Simulation summary

At the DFT (LDA) level, Nb6CoRh (Pm-3, cubic) (1 + 1 superlattice) (remark: doubtful: it includes the strain energy of another functional's geometry) shows an E_form of -0.16 eV/atom.
According to PET-OMAD-S+D3(BJ) (machine-learned potential), SbGaSe2Te (R3m, rhombohedral) has an E_form of -0.20 eV/atom.
At the DFT-r2SCAN level, Y6Ru4ZnCd (P4/mmm, tetragonal) (2 + 2 superlattice) shows an E_form of -0.40 eV/atom.
According to RPA@PBEsol, RuNiAu2 (P4mm, tetragonal) (remark: doubtful: it includes the strain energy of another functional's geometry) has an E_form of 0.21 eV/atom.
At the r2SCAN+D3(BJ) level, PtSeS (P3m1) shows an E_form of -0.47 eV/atom.
At the SevenNet-0+D3(BJ) (machine-learned potential) level, LN-type ZnSnO3 shows an E_form of -1.65 eV/atom.
According to SevenNet-0 (machine-learned potential), K2Ga2O2TeS (Pmm2) (1 + 1 superlattice) has an E_form of -1.16 eV/atom.
At the DFT-r2SCAN level, Cu2AlGaO4 (P-3m1, trigonal) (1 + 1 superlattice) shows an E_form of -1.89 eV/atom.